Calculated properties

Within HSE06, a Cu interstitial in GeAsSe (Pnna) (with the pure elements as reservoirs) (remark: a lower state may be missing; not checked against measurements) is found to have a midgap formation energy of 0.17 eV, a defect charge state q (EF at midgap) of 1 e and a defect formation energy ΔHD,q (q = +1, EF = EV) of -0.98 eV.
Within r2SCAN-D4/SMD//B3LYP-D4, the breaking of the silicon-silicon bond in SiH(SiH3)(OH)-SiH3 (a molecular model of silicon) by the OH⁻ ion in water (3 further explicit waters, etchant at 1 mol/L, associative path) (remark: this method missed its lab check) is found to have a Gibbs free energy of the product complex relative to the separated reactants at 25 °C of -97.3 kJ mol⁻¹.
Within transition-state theory on ωB97M-V//r2SCAN+rVV10, the reaction O-H* + Hf(NEtMe)4 → O-Hf(NEtMe)3* + HNEtMe (Hf(NEtMe)4 = tetrakis(ethylmethylamido)hafnium) on methylated amorphous SiO2 with 2.8 × 10¹⁴ Si-CH3/cm² and 1.4 × 10¹⁴ OH/cm² (SiOCH model) (1.45 nm² cell, gas at 10 Pa) (remark: not checked against measurements; an upper limit; one patch of a glass that a learned potential made; the slab may have a lower form) is found to have an Ea for desorption of the gaseous product (Arrhenius, 250 °C) of 1.01 eV and a log10(k_des/s⁻¹) of the gaseous product at 250 °C of 7.8.
Within B2GP-PLYP-D3(BJ)//ωB97X-D3(BJ), the gas-phase ion-pair formation e⁻ + ScCl2(OEt) → ScCl2⁻ + OEt⁺ (rearranged) + e⁻ (remark: not checked against measurements) is found to have a reaction threshold energy from thermochemistry at 0 K of 9.97 eV.
Within transition-state theory on r2SCAN+rVV10, one HF molecule in amorphous carbon-doped silicon oxide (SiCOH) with a methyl/Si molar ratio of unity (represented by Si22C22O33H66) (remark: not checked against measurements; the glass is a bond-switching model; may hold only below about 10^3 Pa; uncertain by an order of magnitude or more; a real film may be far more permeable; in some cells a lower path may be missing, or one of the path's saddles is unconfirmed, so the barrier may be too low, or the top is approximate, as no saddle converged) is found to have a lg P at 25 °C (permeability P in mol/(m·s·Pa), dilute permeant, median over 5 cells) of -12.6.
Within rev-vdW-DF2//r2SCAN+rVV10, the reaction [C5H7O2]* + Mo(NMe2)4 → NMe2* + [C5H7O2]Mo(NMe2)3* (Mo(NMe2)4 = tetrakis(dimethylamido)molybdenum) at a full inhibitor layer of acetylacetone (enol) (bound by Hacac → C5H7O2* + ½ H2; 2.7 per nm²), less one molecule per cell, on bare (110) face of tungsten (1.48 nm² cell) (remark: not checked against measurements; from a constrained structure, not a true saddle; its electronic state is in doubt) is found to have an activation energy from the adsorbed state of 2.62 eV.
homolytic cleavage of the Pd–Br bond in gaseous PdBr was studied in ωB97M-V//ωB97X-D3(BJ) (remark: not checked against measurements; includes a large, rough spin-orbit shift), where its ΔE_diss(0 K) equals 2.27 eV.
Within HSE06, oxygen-vacancy–fluorine complex near the interface of an amorphous HfO2 film on amorphous InGa3Zn2O8 (0.7 Å into the amorphous InGa3Zn2O8 from interface 1) (remark: one site in one model; a nearby site is lower; a lower state of another sort isn't counted; a lower structure may be missing; not checked against measurements) is found to have a binding energy of F relative to a free F atom (positive if bound), Fermi level at the VBM of amorphous InGa3Zn2O8 of 1.62 eV, an energy required to remove the F atom to a free atom, with the Fermi level at midgap of amorphous InGa3Zn2O8 of 3.05 eV and an energy required to remove the F atom to a free atom, with the Fermi level at the CBM of amorphous InGa3Zn2O8 of 4.48 eV.
Within r2SCAN, an O atom (bonded to 1 In, 1 Ga and 1 Zn; 3.27 Å from the defect) at interstitial H (charge -1; as H on metal; nearest metals Ga at 1.6 Å, In at 2.1 Å, Ga at 2.9 Å, Ga at 3.3 Å and Ga at 3.7 Å) in In-Ga-Zn oxide (amorphous, 2:1:1 metal atomic ratio) (remark: not checked against measurements; a learned potential made the glass; usually not the lowest form at this charge; includes a lasting rearrangement of the glass; without the cell's charged background, about 0.2 eV higher per unit of positive charge; with the core hole its sign may differ) is found to have an initial-state O 1s binding energy relative to the average for oxygen in the defect-free film of 0.12 eV and an O 1s binding energy shift in the initial-state approximation, relative to the same atom without the defect of -0.01 eV.
Within r2SCAN+rVV10, MoO2Br2 adsorbed on Cu2O(100) with a bridging OH density of 5.6 nm⁻², as a model of the native oxide on Cu (1.43 nm² cell) (remark: not checked against measurements; an electron probably moves on adsorption) is found to have a molecular ΔE_ads (negative for binding) of -1.49 eV.
A N interstitial in monoclinic hafnium dioxide (charge 0, spin 1/2, about C1 symmetry, nucleus: N with 1 O at 1.39 Å and 3 Hf at 2.19 to 2.77 Å, part of the defect and with the most spin) was studied in PBEsol on HSE06 geometries, where its a_iso(¹⁴N) equals 16.2 MHz, its nitrogen-14 anisotropic hyperfine parameter (A∥ − a)/2 equals 33.5 MHz, its ¹⁴N nuclear quadrupole coupling constant equals -5.68 MHz and its ∫(ρ↑ − ρ↓) dV over the atom's Voronoi cell equals 0.635 electrons.
Within HSE06 on r2SCAN geometries, an In atom (bonded to 6 O at 2.09 to 2.27 Å) in In2O3 with an amorphous structure (defect-free, quenched sample 4) (remark: such values missed their lab check, which had only other elements; a learned potential made the glass) is found to have a ¹¹⁵In quadrupolar coupling constant C_Q of 186 MHz.
Within HSE06 on r2SCAN+rVV10 geometries, a free-standing (100) film of 4 cation layers cut from rock salt (Fm-3m) ZnO (bare) (remark: this method missed its lab check; the k-mesh can miss a band edge) is found to have an average bulk-referenced IP of the two surfaces of 5.94 eV.
Within HSE06 on r2SCAN geometries, an O atom (bonded to 1 In, 1 Ga and 2 Zn; 3.48 Å from the defect) at interstitial H (charge -1; as a hydroxyl; nearest metals Zn at 2.4 Å, Zn at 2.5 Å, Ga at 2.5 Å, Zn at 2.9 Å and Zn at 3.1 Å) in a-InGaZnO4 (cooling rate 270 K/ps) (remark: such values missed their lab check; a learned potential made the glass; metals trap two of the electrons, and in HSE06 such forms are almost never as stable as charge +1) is found to have a C_Q(¹⁷O) of -2.39 MHz.
Within rev-vdW-DF2, Co(CO)3(NO)/CoSi2(111) (Si-terminated, Si precoverage 16.1 nm⁻²) (1.12 nm² cell) is found to have a shortest adsorbate-to-substrate Co–Si bond distance of 2.32 Å, a shortest adsorbate-to-substrate N–Si bond distance of 1.78 Å, a shortest adsorbate-to-substrate O–Si bond distance of 1.72 Å, a longest Co-C bond length in the adsorbate of 1.80 Å, a longest C-O bond length in the adsorbate of 1.16 Å and an intra-adsorbate Co–N bond length of 1.95 Å.
Zn-V co-doped wurtzite AlN with 8.33% Zn and 4.17% V on the cation sites (stress-free, one quasi-random Al42Zn4V2N48 cell) was studied in PBEsol, where its static dielectric constant perpendicular to c at fixed strain equals 9.29 and its κ33 (static, fixed strain) equals 11.03.